Computed values

We ran ωB97M-V/SMD//B3LYP-D4 on the first transition state in the aqueous cleavage of the Si-Si bond of SiF-Si at a corner of a ten-atom cage cut from silicon and capped with H, as on a (111) face (a cluster model of silicon) by NH2O⁻ (3 further explicit waters, etchant at 1 mol/L, associative path; at this point: Si-O forms) and found that its Wiberg bond index of the Si–Si bond to the leaving group is 0.96, its IAO charge on the central Si atom is 0.60 e, its leaving-silicon IAO charge is 0.22 e and its Wiberg index of the developing Si···O bond is 0.07. When a C atom (in C3H7O2V; bonded to H, O and 2 C) of the adsorbed product of the step O-H* + O-VO(OiPr)2* → (O)2VO(OiPr)* + iPrOH (earlier: VO(OiPr)3 binds at O-H and loses OiPr as iPrOH) on amorphous SiO2 with 4.1 OH groups/nm² (adsorbed at a surface density of 0.69 × 10¹⁴ per cm²) is calculated with r2SCAN+rVV10 (remark: one small patch, and a learned potential made the glass; the surface is metastable, as it has a lower form; the product may have lower forms), the r(C-H) is 1.09 Å, the r(C-O) is 1.46 Å, the bonded C–C distance is 1.51 Å and the height relative to the topmost heavy atom of the surface before adsorption is 2.4 Å. When wurtzite GaN with Zn on 8.33% of the cation sites and Hf on 8.33% of the cation sites ((0001) film at +2% biaxial strain, one quasi-random Ga40Zn4Hf4N48 cell, single domain) is calculated with DFT (r2SCAN) (remark: not checked against measurements), the e33 is 1.45 C/m², the e31 is -0.28 C/m², the e15 is -0.15 C/m² and the e31,f is -0.75 C/m². When La on Hf's site next to S on O's site in monoclinic HfO2 [P21/c] (charge 0, spin 1/2, on the O site with 3 Hf at a mean 2.08 Å, about C1 symmetry, nucleus: O with 3 Hf at 2.06 to 2.24 Å and 1 S at 2.32 Å, 2.32 Å from the atom with the most spin) is calculated with hybrid DFT (HSE06) (remark: this charge is never the stable one), the l = 1 component of the spin population in the atom's PAW sphere is 0.257 electrons. We ran optB88-vdW//rev-vdW-DF2 on bond scission in CCHC* to give CHC* and a carbon adatom on Ir(211) with a pre-existing oxygen adlayer of 5.5 atoms per nm² (cell cross-section 1.09 nm^2) (remark: not checked against measurements) and found that its ΔE_rxn (species adsorbed separately) is -0.48 eV. When the elementary step Mo(C6H6)2* + * → Mo(C6H6)* + C6H6* on Mo(110) is calculated with harmonic transition-state theory on rev-vdW-DF2 (remark: this method missed its lab check on barriers; an adsorbate's ring lies on the surface, and has nearly left its metal; the path may rise further; only an estimate, as no saddle converged), the log10 of the backward rate constant in site⁻¹ s⁻¹ at 300 °C and unit coverages is -18.0. We ran r2SCAN on HSE06 geometries on the Sn-N pair (Sn_C–N_C) in cubic diamond (C) (charge 0, spin 1/2, about Cs symmetry, nucleus: C with 4 C at 1.49 to 1.56 Å, 1.49 Å from the atom with the most spin, mean of 2 alike) and found that its Voronoi atomic spin population ρ is -0.003 electrons. We ran PBEsol on HSE06 geometries on a Pb-on-Ga substitution (Pb_Ga) in monoclinic Ga2O3 (net charge 0, electron spin 1/2, host Ga site with 6 bonds to O averaging 2.00 Å, symmetry close to Cs) (remark: this charge is never the stable one) and found that its total gallium spin population is 0.06 electrons, its total oxygen spin population is 0.70 electrons and its total lead spin population is 0.24 electrons.